DFT results

* Ir3 Y5 (P4/ncc, no. 130): DFT-r2SCAN nearest-neighbour Y–Ir distance 2.85 angstrom
* Ag3 C1 N3 O6 S1 (P-1, no. 2): DFT-r2SCAN nearest-neighbour C–N distance 1.17 angstrom, nearest-neighbour N–O distance 1.24 angstrom, nearest-neighbour C–S distance 1.65 angstrom, nearest-neighbour Ag–N distance 2.26 angstrom, nearest-neighbour Ag–O distance 2.37 angstrom, nearest-neighbour Ag–S distance 2.58 angstrom
* Ti2ON2 (P1): DFT-r2SCAN nearest-neighbour Ti–N distance 1.90 angstrom, nearest-neighbour Ti–O distance 1.99 angstrom
* Ba1 Fe1 La2 N4 (Cmcm, no. 63): DFT-r2SCAN nearest-neighbour Fe–N distance 1.82 angstrom, nearest-neighbour La–N distance 2.52 angstrom, nearest-neighbour Ba–N distance 2.95 angstrom
* Mo1 Ni2 Ru1 (I-4m2, no. 119): DFT-r2SCAN nearest-neighbour Mo–Ni distance 2.60 angstrom, nearest-neighbour Mo–Ru distance 2.60 angstrom, NN Ni–Ni separation 2.60 angstrom
* Fe7 Zr2 (C2/m, no. 12): DFT-r2SCAN NN Fe–Fe separation 2.43 angstrom, nearest-neighbour Zr–Fe distance 2.85 angstrom
* C1 Fe1 Na2 O7 S1 (P21/m, no. 11): r2SCAN+U nearest-neighbour C–O distance 1.25 angstrom, nearest-neighbour S–O distance 1.47 angstrom, nearest-neighbour Fe–O distance 2.02 angstrom, nearest-neighbour Na–O distance 2.24 angstrom
* IrPdIn2 (Fm-3m): DFT-r2SCAN nearest-neighbour Ir–In distance 2.81 angstrom, nearest-neighbour Pd–In distance 2.81 angstrom
* Sc2 Zr1 (C2/m, no. 12): DFT-r2SCAN NN Zr–Zr separation 3.10 angstrom, NN Sc–Sc separation 3.11 angstrom, nearest-neighbour Sc–Zr distance 3.14 angstrom
* La2 Rh4 Sb3 Y1 (P-4m2, no. 115): DFT-r2SCAN nearest-neighbour Rh–Sb distance 2.57 angstrom, nearest-neighbour Y–Rh distance 2.75 angstrom, nearest-neighbour La–Sb distance 3.36 angstrom
* Ag4 La1 Sr1 (Immm, no. 71): DFT-r2SCAN NN Ag–Ag separation 2.75 angstrom, nearest-neighbour La–Ag distance 3.32 angstrom, nearest-neighbour Sr–Ag distance 3.32 angstrom
* Ca3Cu2Zn2As4 (P-3m1): DFT-r2SCAN nearest-neighbour Cu–As distance 2.40 angstrom, nearest-neighbour Zn–As distance 2.52 angstrom, nearest-neighbour Ca–As distance 3.01 angstrom
* Ga2 Mg3 Sr2 (C2/m, no. 12): DFT-r2SCAN nearest-neighbour Mg–Ga distance 2.86 angstrom, nearest-neighbour Sr–Ga distance 3.38 angstrom
* C8H20Br4N2Pb (P21/c): r2SCAN+rVV10 nearest-neighbour N–H distance 1.03 angstrom, nearest-neighbour H–C distance 1.09 angstrom, nearest-neighbour H–Br distance 2.30 angstrom, nearest-neighbour Pb–Br distance 3.00 angstrom
* Sc1 Y1 (Pmma, no. 51): DFT-r2SCAN NN Sc–Sc separation 3.39 angstrom, nearest-neighbour Y–Sc distance 3.39 angstrom
* CoFeO(BO3) warwickite (Pnma, no. 62): r2SCAN+U nearest-neighbour B–O distance 1.34 angstrom, nearest-neighbour Fe–O distance 2.00 angstrom, nearest-neighbour Co–O distance 2.02 angstrom